[r2SCAN] ordered Ta0.5Nb0.5N (No. 44), +2.4% biaxial strain parallel to (001), zero out-of-plane strain: mean nearest-neighbour distance = 2.251 angstrom, d_min(N–first shell) = 2.250 angstrom, longest N bond length in the first coordination shell = 2.279 angstrom
[HSE06] Sr3Al3Ge2TaO14 (P321), on the lattice of Sr3Ga3Ge2TaO14: mean nearest-neighbour distance = 1.875 angstrom, average of the 4 shortest interatomic distances from the Al site = 1.784 angstrom
[r2SCAN] stannite Cu2ZnGeSe4 (I-42m), +3% uniaxial strain along [110], other dimensions held: mean nearest-neighbour distance = 2.426 angstrom, d_min(Ge–first shell) = 2.427 angstrom, longest Ge bond length in the first coordination shell = 2.441 angstrom
[HSE06+D3] WCl6 (R-3), +6.75% shear strain between [1-100] and [11-20]: mean nearest-neighbour distance = 2.279 angstrom, d_min(Cl–first shell) = 2.278 angstrom, longest Cl bond length in the first coordination shell = 2.281 angstrom
[PBEsol] Cr2AsTe6 (No. 162), lattice parameters set to Cr2SbTe6 values: mean nearest-neighbour distance = 2.704 angstrom, average of the 6 shortest interatomic distances from the As site = 2.876 angstrom
[r2SCAN] Nb2TiSi2C5 (No. 156), lattice parameters set to ZrNb2Si2C5 values: mean nearest-neighbour distance = 1.998 angstrom, average of the 4 shortest interatomic distances from the Ti site = 2.054 angstrom
[PBEsol] Ni8Co2Rh (No. 12), -2.4% biaxial strain parallel to (010), zero out-of-plane strain: mean nearest-neighbour distance = 2.380 angstrom, d_min(Ni–first shell) = 2.360 angstrom, longest Ni bond length in the first coordination shell = 2.485 angstrom
[r2SCAN] RhIr3LaCa (No. 166), lattice parameters set to SrCaIr3Rh values: mean nearest-neighbour distance = 2.829 angstrom, average of the 16 shortest interatomic distances from the La site = 3.203 angstrom
[r2SCAN+D3(BJ)] Pt3SnS8 (No. 164), lattice parameters set to SnPt3Se8 values: mean nearest-neighbour distance = 2.481 angstrom, average of the 3 shortest interatomic distances from the S site = 2.482 angstrom
[r2SCAN] Cu4AgTa (No. 216), lattice parameters set to TaRhCu4 values: mean nearest-neighbour distance = 2.508 angstrom, average of the 16 shortest interatomic distances from the Ag site = 2.811 angstrom
[r2SCAN] IrSc2Mg (No. 123), +1% biaxial strain parallel to (110), zero out-of-plane strain: mean nearest-neighbour distance = 2.869 angstrom, d_min(Ir–first shell) = 2.774 angstrom, longest Ir bond length in the first coordination shell = 2.792 angstrom
[r2SCAN] ordered Sn0.4Ge0.3Si0.3 (No. 44), -4.5% biaxial strain parallel to (001), zero out-of-plane strain: mean nearest-neighbour distance = 2.468 angstrom, d_min(Si–first shell) = 2.357 angstrom, longest Si bond length in the first coordination shell = 2.519 angstrom